Relaxed structures from a DFT study of Ga on Al's site near the interface of amorphous Al2O3 on amorphous InGaZn4O7

They can include metastable forms and reference structures, such as a clean host or a free molecule. Learned potentials proposed many of the starting structures, and made any amorphous part.

A periodic cell (Al51Ga12In11O155Zn44), relaxed in HSE06:
273
Lattice="11 0 0 0 11 0 0 0 25.5228" pbc="T T T"
Ga 3.634 1.336 0.022
Zn 3.572 4.415 0.029
Zn 0.522 1.349 0.182
O 5.518 3.881 0.161
O 8.561 7.735 0.161
Al 10.687 4.586 0.332
Zn 2.228 6.984 0.374
Zn 10.51 7.889 0.421
Zn 5.091 8.635 0.36
Ga 6.693 0.479 0.504
O 7.032 9.71 0.564
In 7.57 5.817 0.656
O 3.201 8.85 0.764
Zn 8.624 2.305 1.419
O 3.002 5.62 1.423
O 6.014 7.199 1.415
O 10.432 1.558 1.839
O 3.964 1.897 1.752
O 6.884 1.36 2.101
O 7.773 3.987 2.06
O 10.875 4.476 2.114
O 0.878 7.598 2.092
In 7.755 8.442 2.107
In 5.725 3.199 2.267
Zn 4.466 6.527 2.381
Zn 1.369 5.697 2.573
O 8.674 6.588 2.552
Zn 2.372 8.909 2.608
Zn 10.732 10.897 2.808
O 9.542 9.361 2.943
O 1.69 10.689 3.042
Ga 3.056 0.966 3.083
Zn 0.337 2.796 3.163
O 4.874 4.878 3.313
Zn 10.495 7.696 3.535
In 8.943 4.828 3.641
O 3.799 7.92 3.619
O 6.961 9.578 3.627
O 2.173 2.449 3.828
O 4.412 0.016 3.857
Zn 6.317 0.648 3.856
O 5.569 2.545 4.365
O 1.963 5.465 4.448
Zn 5.292 8.947 4.441
In 3.443 3.866 4.64
Ga 8.641 10.001 4.587
O 10.212 3.401 4.689
O 10.275 0.154 4.791
Zn 5.759 5.715 4.84
O 0.922 8.374 4.864
O 9.969 6.302 5.027
Zn 2.61 7.319 5.076
Zn 1.001 10.313 5.242
O 7.585 5.019 5.284
O 7.675 0.413 5.358
O 6.346 7.366 5.563
Zn 4.27 0.47 5.742
In 0.392 4.831 5.741
O 8.925 8.62 5.771
Zn 9.42 1.533 5.943
Ga 8.122 6.86 5.909
O 4.646 4.636 6.092
O 2.416 0.228 6.215
In 6.455 3.219 6.188
O 5.094 9.738 6.205
In 10.738 7.926 6.595
O 1.809 3.591 6.686
O 3.245 7.73 6.851
Zn 6.64 10.799 6.918
O 5.383 1.456 7.032
Zn 1.525 1.668 7.038
O 8.194 2.453 7.149
Zn 5.325 8.127 7.235
O 0.564 6.16 7.426
O 0.733 9.48 7.463
Zn 2.773 9.588 7.456
O 10.708 1.472 7.604
O 8.739 6.911 7.73
Zn 4.692 5.115 7.98
O 6.264 4.043 8.195
Zn 2.332 6.786 8.242
Ga 1.977 3.837 8.54
O 5.607 6.757 8.543
O 6.774 9.651 8.46
Zn 4.243 1.183 8.588
Zn 9.708 2.859 8.555
Zn 0.046 10.83 8.652
Zn 6.999 2.365 8.809
Zn 7.318 5.63 8.841
O 2.566 2.123 8.905
O 3.841 10.301 8.929
Zn 10.258 5.72 8.968
O 3.124 5.124 9.124
In 8.336 8.515 9.142
O 0.405 4.013 9.435
O 8.797 4.469 9.352
O 9.515 10.124 9.705
O 5.692 1.404 9.942
O 2.361 7.743 9.859
O 8.567 2.042 10.085
Zn 5.712 10.242 10.101
O 10.463 7.123 10.282
O 1.181 10.963 10.259
O 7.549 7.093 10.418
Zn 5.54 7.277 10.406
In 2.857 9.612 10.697
Ga 8.575 0.371 10.83
In 2.151 1.688 10.986
Ga 8.432 3.678 11.116
Ga 1.103 7.262 11.075
Zn 3.481 5.101 11.242
O 4.771 8.843 11.246
Ga 5.412 2.469 11.403
O 6.614 3.889 11.367
Zn 0.415 4.4 11.4
Zn 10.794 9.968 11.407
O 7.187 10.387 11.38
O 3.711 3.179 11.505
Zn 8.993 6.956 11.737
O 3.487 0.313 11.826
O 9.606 4.931 11.855
O 4.955 6.142 11.952
O 1.719 5.769 12.06
O 1.21 8.812 12.052
O 9.804 0.427 12.175
O 0.737 2.654 12.164
O 9.419 8.651 12.66
Zn 6.478 5.296 12.789
O 8.47 2.633 12.899
Zn 4.741 7.852 12.986
Zn 7.759 9.583 13.035
O 5.635 1.63 13.141
Ga 10.197 1.973 13.13
Al 4.121 0.534 13.425
O 8.006 6.237 13.621
Zn 0.035 8.58 13.703
Zn 9.674 5.286 13.808
O 3.02 7.536 13.892
Al 2.022 6.073 14.044
Ga 7.123 2.416 14.122
Zn 4.316 3.25 14.089
O 6.349 8.328 14.109
Zn 1.572 2.694 14.157
O 2.737 4.431 14.242
O 0.24 6.671 14.247
O 3.191 1.661 14.292
O 6.191 4.062 14.346
O 4.235 9.988 14.345
O 0.198 1.251 14.434
O 10.553 3.74 14.401
O 7.222 10.637 14.619
O 1.249 9.634 14.849
Al 7.571 7.316 14.98
Al 2.865 8.924 14.954
Al 5.798 9.762 15.259
Al 0.377 0.005 15.57
O 7.804 1.883 15.775
O 9.037 7.83 15.853
Al 8.134 0.177 15.991
O 4.351 5.684 16.018
O 1.839 6.008 16.003
O 9.724 10.423 15.968
Al 10.772 3.778 16.118
Al 5.901 4.772 16.062
Al 0.207 6.707 16.069
O 4.596 3.238 16.168
Al 2.973 4.43 16.157
O 6.816 6.371 16.234
O 1.503 3.257 16.27
O 5.336 0.16 16.562
O 10.112 5.423 16.593
O 3.186 8.415 16.597
O 6.359 8.894 16.703
O 7.401 4.154 16.977
Al 9.736 8.962 16.971
O 0.916 0.543 17.071
Al 4.847 1.777 17.12
O 0.337 8.19 17.072
O 9.855 2.879 17.247
Al 3.507 6.487 17.407
Al 1.627 2.001 17.542
Al 7.969 2.538 17.526
Al 8.551 5.367 17.539
O 7.742 10.997 17.731
Al 6.42 7.451 17.794
Al 1.927 8.652 17.835
O 3.074 4.722 17.941
O 3.293 1.529 17.951
Al 6.085 10.238 17.979
O 6.175 2.334 18.21
O 5.02 6.559 18.437
O 7.779 6.591 18.567
O 2.419 7.194 18.625
O 9.492 9.427 18.671
O 2.221 10.033 18.846
O 1.097 2.94 18.933
O 8.796 1.891 19.082
Al 10.2 3.071 19.098
O 9.167 4.571 19.093
O 5.993 8.814 19.079
Al 8.946 0.132 19.235
O 5.095 0.124 19.327
Al 3.335 0.335 19.257
Al 2.515 4.184 19.498
Al 5.741 3.09 19.723
O 3.948 3.097 20.112
O 6.451 4.684 20.052
O 1.135 5.296 20.065
Al 8.181 5.619 20.146
Al 5.191 5.924 20.074
Al 10.011 8.5 20.064
O 0.736 8.409 20.151
O 10.682 0.247 20.264
Al 2.029 6.956 20.331
Al 1.187 10.141 20.429
O 9.334 6.992 20.459
O 3.571 5.568 20.631
Al 5.052 8.631 20.565
O 7.766 10.801 20.554
O 2.458 0.411 20.798
Al 6.116 0.335 20.86
O 10.524 3.027 20.936
O 3.325 8.325 20.972
O 5.91 2.057 21.146
O 5.862 7.144 21.184
Al 0.563 4.361 21.41
O 9.529 9.18 21.643
Al 10.749 1.427 21.66
O 5.311 9.973 21.655
Al 4.269 2.618 21.85
O 2.179 3.767 22.027
O 8.382 5.533 22.015
O 1.841 6.639 22.129
Al 9.034 7.281 22.182
Al 8.417 10.482 22.222
O 0.955 10.069 22.367
O 9.245 1.121 22.522
Al 3.282 5.325 22.497
Al 2.352 0.317 22.589
Al 2.989 8.056 22.739
O 3.968 1.141 22.784
O 4.717 4.072 22.812
O 1.069 1.622 22.916
O 6.85 0.315 22.983
O 10.79 4.798 22.959
O 7.641 7.914 22.999
Al 5.983 7.199 23.074
O 4.22 6.811 23.151
Al 8.957 4.576 23.34
O 10.443 7.476 23.258
O 7.559 3.369 23.401
Al 10.616 9.291 23.36
Al 5.084 10.541 23.376
Al 7.91 1.65 23.544
O 3.269 9.835 23.48
Al 0.831 6.35 23.647
Al 1.619 3.279 23.748
O 8.966 9.932 23.885
Al 6.043 4.205 23.998
O 2.27 5.096 24.071
O 5.768 8.845 24.081
O 6.542 5.864 24.206
O 1.95 7.855 24.209
Al 7.707 8.867 24.541
O 3.001 2.784 24.735
Al 2.107 9.552 24.982
O 5.106 0.349 25.078
O 0.376 3.165 25.084
O 9.075 4.74 25.12
O 0.288 9.497 25.07
O 8.048 1.466 25.267
O 0.348 6.148 25.415
O 2.103 0.299 25.464

A periodic cell (Al51Ga12In11O155Zn44, charge -1, net moment 1 μB), relaxed in HSE06:
273
Lattice="11 0 0 0 11 0 0 0 25.5228" pbc="T T T"
Ga 3.627 1.333 0.013
Zn 3.561 4.409 0.035
O 5.503 3.87 0.15
Zn 0.515 1.347 0.193
O 8.556 7.73 0.156
Al 10.679 4.578 0.33
Zn 2.203 6.994 0.399
Zn 10.499 7.88 0.443
Zn 5.082 8.629 0.366
Ga 6.681 0.471 0.506
O 7.027 9.703 0.564
In 7.561 5.805 0.668
O 3.191 8.858 0.76
Zn 8.612 2.293 1.428
O 2.994 5.617 1.419
O 5.999 7.197 1.409
O 3.952 1.889 1.74
O 10.419 1.54 1.828
O 7.751 3.975 2.048
O 6.872 1.353 2.097
O 10.871 4.462 2.107
O 0.879 7.588 2.085
In 7.748 8.431 2.116
In 5.708 3.193 2.279
Zn 4.462 6.515 2.39
O 8.644 6.562 2.529
Zn 1.367 5.673 2.587
Zn 2.374 8.904 2.62
Zn 10.729 10.886 2.811
O 9.544 9.339 2.951
O 1.69 10.684 3.022
Ga 3.054 0.964 3.087
Zn 0.326 2.781 3.168
O 4.861 4.87 3.324
Zn 10.514 7.69 3.546
In 8.926 4.811 3.639
O 3.8 7.918 3.62
O 6.969 9.578 3.635
O 4.418 0.006 3.844
O 2.163 2.439 3.829
Zn 6.33 0.645 3.859
O 5.565 2.528 4.375
Zn 5.285 8.961 4.441
O 1.949 5.467 4.46
Ga 8.652 9.999 4.603
O 10.188 3.375 4.695
In 3.423 3.861 4.678
O 10.284 0.149 4.788
Zn 5.758 5.722 4.84
O 0.939 8.386 4.859
O 9.951 6.319 5.015
Zn 2.616 7.306 5.083
Zn 1.018 10.327 5.24
O 7.58 5.014 5.287
O 7.686 0.421 5.357
O 6.358 7.376 5.556
Zn 4.294 0.506 5.726
In 0.371 4.823 5.756
O 8.927 8.642 5.821
Zn 9.435 1.573 5.911
Ga 8.135 6.861 5.906
O 4.662 4.644 6.103
O 2.439 0.244 6.203
In 6.465 3.231 6.19
O 5.09 9.752 6.212
In 10.763 7.949 6.595
O 1.845 3.599 6.684
O 3.263 7.73 6.853
Zn 6.651 10.808 6.916
O 5.4 1.465 7.046
Zn 1.533 1.681 7.017
O 8.2 2.452 7.156
Zn 5.333 8.119 7.217
O 0.573 6.18 7.434
Zn 2.817 9.605 7.431
O 0.772 9.494 7.469
O 10.722 1.481 7.598
O 8.722 6.883 7.737
Zn 4.7 5.12 7.986
O 6.27 4.044 8.216
Zn 2.341 6.797 8.246
Zn 9.71 2.87 8.537
Ga 1.989 3.844 8.541
O 5.613 6.767 8.547
O 6.784 9.672 8.468
Zn 4.247 1.191 8.584
Zn 0.056 10.841 8.642
Zn 7.002 2.353 8.801
Zn 7.328 5.632 8.828
O 2.58 2.134 8.929
O 3.854 10.309 8.936
Zn 10.268 5.724 8.956
O 3.137 5.127 9.145
In 8.342 8.512 9.109
O 0.42 4.019 9.445
O 8.809 4.473 9.363
O 9.525 10.118 9.705
O 2.387 7.735 9.879
O 5.692 1.409 9.951
O 8.577 2.042 10.088
Zn 5.719 10.249 10.099
O 10.482 7.113 10.291
O 1.185 10.965 10.263
O 7.557 7.111 10.422
Zn 5.55 7.289 10.405
In 2.863 9.618 10.69
Ga 8.581 0.367 10.82
In 2.155 1.695 10.989
Ga 8.441 3.68 11.109
Ga 1.118 7.257 11.082
Zn 3.491 5.108 11.228
O 4.777 8.851 11.255
Ga 5.422 2.47 11.41
O 6.627 3.886 11.386
Zn 0.418 4.405 11.398
Zn 10.799 9.959 11.389
O 7.183 10.411 11.395
O 3.727 3.188 11.562
Zn 9.004 6.959 11.723
O 3.481 0.317 11.838
O 9.61 4.932 11.865
O 4.962 6.147 11.955
O 1.728 5.769 12.081
O 1.212 8.811 12.057
O 9.806 0.411 12.176
O 0.738 2.655 12.173
O 9.416 8.643 12.674
Zn 6.487 5.301 12.786
O 8.48 2.633 12.913
Zn 4.739 7.853 12.981
Zn 7.76 9.585 13.031
Ga 10.199 1.957 13.119
O 5.636 1.627 13.155
Al 4.117 0.541 13.434
O 8.007 6.235 13.635
Zn 0.038 8.583 13.7
Zn 9.677 5.291 13.809
O 3.022 7.539 13.902
Al 2.024 6.074 14.041
Ga 7.123 2.42 14.123
Zn 4.306 3.26 14.052
O 6.343 8.327 14.114
Zn 1.564 2.703 14.158
O 3.184 1.666 14.303
O 6.188 4.063 14.346
O 2.734 4.435 14.257
O 0.248 6.679 14.264
O 0.185 1.263 14.448
O 10.573 3.763 14.412
O 4.232 9.994 14.352
O 7.223 10.63 14.626
O 1.249 9.642 14.851
Al 7.566 7.317 14.983
Al 2.864 8.93 14.956
Al 5.795 9.76 15.259
Al 0.375 0.009 15.573
O 7.8 1.882 15.782
O 9.019 7.838 15.867
Al 8.132 0.176 15.995
O 4.354 5.683 16.024
O 1.851 6.012 16.023
O 9.724 10.427 15.976
Al 10.778 3.789 16.126
Al 5.899 4.769 16.057
Al 0.22 6.707 16.08
O 4.593 3.238 16.164
Al 2.982 4.421 16.16
O 6.816 6.37 16.24
O 1.505 3.259 16.281
O 5.334 0.162 16.566
O 10.116 5.433 16.61
O 3.182 8.424 16.601
O 6.339 8.892 16.707
O 7.401 4.156 16.974
Al 9.733 8.965 16.975
O 0.916 0.542 17.076
Al 4.843 1.779 17.116
O 0.335 8.195 17.075
O 9.855 2.885 17.247
Al 3.492 6.482 17.404
Al 1.627 2.001 17.547
Al 7.968 2.542 17.524
Al 8.543 5.374 17.537
O 7.737 10.986 17.733
Al 6.409 7.451 17.795
Al 1.926 8.657 17.839
O 3.077 4.714 17.948
O 3.293 1.527 17.954
Al 6.078 10.237 17.982
O 6.173 2.334 18.208
O 5.007 6.564 18.439
O 7.767 6.591 18.573
O 2.409 7.193 18.624
O 9.491 9.425 18.674
O 1.093 2.936 18.939
O 2.219 10.035 18.851
O 8.794 1.887 19.076
Al 10.194 3.072 19.097
O 9.156 4.569 19.091
O 5.991 8.814 19.083
Al 8.941 0.128 19.235
O 5.093 0.124 19.334
Al 3.334 0.336 19.265
Al 2.513 4.183 19.506
Al 5.735 3.084 19.722
O 6.442 4.679 20.047
O 3.943 3.088 20.113
O 1.125 5.297 20.06
Al 8.172 5.618 20.146
Al 5.183 5.919 20.071
Al 10.008 8.497 20.066
O 0.733 8.41 20.152
O 10.678 0.248 20.263
Al 2.023 6.954 20.33
Al 1.182 10.142 20.435
O 9.332 6.988 20.456
O 3.563 5.561 20.625
Al 5.048 8.623 20.565
O 7.763 10.798 20.553
O 2.453 0.407 20.804
Al 6.114 0.33 20.874
O 10.513 3.028 20.932
O 3.322 8.316 20.969
O 5.909 2.055 21.145
O 5.858 7.136 21.181
Al 0.552 4.362 21.407
O 9.522 9.178 21.64
Al 10.741 1.429 21.658
O 5.307 9.962 21.655
Al 4.267 2.611 21.851
O 2.17 3.767 22.015
O 8.373 5.532 22.01
O 1.835 6.636 22.126
Al 9.029 7.278 22.18
Al 8.414 10.477 22.222
O 0.945 10.068 22.371
O 9.237 1.119 22.519
Al 3.275 5.319 22.496
Al 2.343 0.315 22.6
Al 2.986 8.047 22.74
O 3.966 1.132 22.778
O 4.712 4.069 22.802
O 1.063 1.626 22.903
O 6.843 0.311 22.968
O 10.779 4.799 22.951
O 7.635 7.914 22.995
O 4.216 6.802 23.143
Al 5.979 7.192 23.075
O 10.441 7.472 23.249
Al 8.945 4.576 23.339
O 7.55 3.365 23.391
Al 10.61 9.284 23.368
Al 5.076 10.526 23.377
Al 7.9 1.647 23.542
O 3.265 9.822 23.469
Al 0.828 6.346 23.65
Al 1.613 3.277 23.744
O 8.959 9.928 23.883
Al 6.033 4.201 23.997
O 2.26 5.089 24.061
O 5.761 8.836 24.08
O 6.541 5.858 24.197
O 1.949 7.844 24.21
Al 7.703 8.86 24.546
O 3.004 2.783 24.716
Al 2.1 9.544 24.978
O 5.098 0.339 25.07
O 0.373 3.161 25.075
O 9.069 4.733 25.113
O 0.282 9.482 25.072
O 8.032 1.459 25.261
O 2.092 0.304 25.404
O 0.337 6.142 25.409
